Computed values

the thallium indium chloride TlInCl3 (R3) (under biaxial strain of +1.5% in the (0001) plane, other dimensions fixed) was studied in DFT (PBEsol), where its frequency of the lowest Γ-point optical mode (negative values denote imaginary frequencies) equals 31.59 1/cm, its average high-frequency dielectric constant equals 4.091 and its orientationally averaged refractive index in the long-wavelength limit equals 2.023. Within rVV10, Pt3TeS5 (Cm) (uniaxial strain ∥ [010]: +3%) is found to have a frequency of the lowest Γ-point optical mode (negative values denote imaginary frequencies) of 56.77 1/cm. Within EAM (force field), intermetallic Ta5W (P4/mmm) is found to have a frequency of the lowest Γ-point optical mode (negative values denote imaginary frequencies) of 73.75 1/cm. intermetallic Y6Mg2AlIn3 (I4mm) was studied in DFT (PBEsol), where its frequency of the lowest Γ-point optical mode (negative values denote imaginary frequencies) equals 63.01 1/cm. LiCuGa2Se4 (I-4) (-0.75% uniaxial strain along [110]) was studied in DFT (PBEsol), where its frequency of the lowest Γ-point optical mode (negative values denote imaginary frequencies) equals 62.81 1/cm. niggliite (PtSn) was studied in HISS, where its frequency of the lowest Γ-point optical mode (negative values denote imaginary frequencies) equals 82.13 1/cm. Within PET-MAD-S 1.6 (machine-learned potential), intermetallic Zr3AgZn2 (P4/mmm) (under biaxial strain of +1.6% in the (001) plane, other dimensions fixed) is found to have a frequency of the lowest Γ-point optical mode (negative values denote imaginary frequencies) of 78.44 1/cm. AlN (Fm-3m) (-2.4% biaxial strain in the (001) plane) was studied in r2SCAN+D3(BJ)-ATM, where its frequency of the lowest Γ-point optical mode (negative values denote imaginary frequencies) equals 374.6 1/cm, its average high-frequency dielectric constant equals 4.660, its orientationally averaged refractive index in the long-wavelength limit equals 2.159 and its refractive index difference ne − no equals 0.046. Measurements on unstrained AlN (P63mc) find an electronic permittivity of 4.6 and a refractive index of 2.15 (infrared). Within r2SCAN meta-GGA, A-type Gd2O3 (under biaxial strain of -3.6% in the (10-10) plane, other dimensions fixed) is found to have a frequency of the lowest Γ-point optical mode (negative values denote imaginary frequencies) of 115.4 1/cm. Within DFT (PBEsol), PbGe2Te3 (Cm) ((001)-plane biaxial strain: +1%) is found to have a frequency of the lowest Γ-point optical mode (negative values denote imaginary frequencies) of 38.52 1/cm. SnGe4SSe4 (R3m) was studied in PET-OMat-S (machine-learned potential), where its frequency of the lowest Γ-point optical mode (negative values denote imaginary frequencies) equals 35.67 1/cm. Within SevenNet-l3i5 (machine-learned potential), the lanthanum boride La2B (R-3m) is found to have a frequency of the lowest Γ-point optical mode (negative values denote imaginary frequencies) of 63.14 1/cm. Within DFT-LDA, SnSe (P3m1) (-2.4% biaxial strain in the (0001) plane) (remark: doubtful: it relaxed to a cell whose proportions differ from the given one's by over 8%) is found to have a frequency of the lowest Γ-point optical mode (negative values denote imaginary frequencies) of 142.1 1/cm. Within MACE-MPA-0 (machine-learned potential), CsPbSbBr6 (P312) is found to have a frequency of the lowest Γ-point optical mode (negative values denote imaginary frequencies) of 13.34 1/cm. Within optB88-vdW, the silver zinc gallium sulfide AgZnGaS3 (Cm) is found to have a frequency of the lowest Γ-point optical mode (negative values denote imaginary frequencies) of 42.11 1/cm. Within DFT (PBEsol), the lead cadmium selenide Pb4CdSe5 (R-3m) is found to have a frequency of the lowest Γ-point optical mode (negative values denote imaginary frequencies) of 34.18 1/cm, a mean phonon thermal conductivity κph at a temperature of 300 K of 1.104 W/(m·K), a lattice thermal conductivity perpendicular to the c axis at room temperature of 1.055 W/(m·K), a c-axis lattice thermal conductivity at room temperature of 1.202 W/(m·K) and an average lattice thermal conductivity of the isotopically pure crystal at room temperature of 1.106 W/(m·K). Cs2MgH4 (I4/mmm) (-1.2% biaxial strain in the (100) plane) was studied in r2SCAN meta-GGA, where its frequency of the lowest Γ-point optical mode (negative values denote imaginary frequencies) equals 62.33 1/cm, its average high-frequency dielectric constant equals 3.412 and its orientationally averaged refractive index in the long-wavelength limit equals 1.847. Within DFT (PBEsol), the cesium potassium chloride CsK2Cl3 (P-3m1) (same cell size and shape as CsK2Br3) is found to have a frequency of the lowest Γ-point optical mode (negative values denote imaginary frequencies) of 38.10 1/cm. Within HISS, the tantalum nickel silicide TaNi2Si2 (I4/mmm) is found to have a frequency of the lowest Γ-point optical mode (negative values denote imaginary frequencies) of 141.3 1/cm. Within r2SCAN meta-GGA, Ga4AlBN6 (R3) (at a pressure of 4 GPa) is found to have a frequency of the lowest Γ-point optical mode (negative values denote imaginary frequencies) of 166.4 1/cm. Within PET-MAD-S 1.6 (machine-learned potential), Ga3Al2PAs4 (R3m) (same cell size and shape as In3Al2PAs4) is found to have a frequency of the lowest Γ-point optical mode (negative values denote imaginary frequencies) of 47.81 1/cm. Within r2SCAN meta-GGA, Li3MoO3F3 (R3) is found to have a frequency of the lowest Γ-point optical mode (negative values denote imaginary frequencies) of 162.5 1/cm, an average high-frequency dielectric constant of 2.846, an orientationally averaged refractive index in the long-wavelength limit of 1.687 and a refractive index difference ne − no of -0.135. Within r2SCAN meta-GGA, AlO (Imm2) (on the lattice of GaO) is found to have a frequency of the lowest Γ-point optical mode (negative values denote imaginary frequencies) of 207.6 1/cm. Within DFT (PBEsol), intermetallic LaPtCuGa (R3m) is found to have a frequency of the lowest Γ-point optical mode (negative values denote imaginary frequencies) of 68.07 1/cm, a ρab (phonon-limited, 300 K) of 23.36 micro-ohm cm, a phonon-induced electrical resistivity in the c direction at room temperature of 70.47 micro-ohm cm, a λ of 0.624 and a mean free path le of conduction electrons at room temperature of 4.690 nm.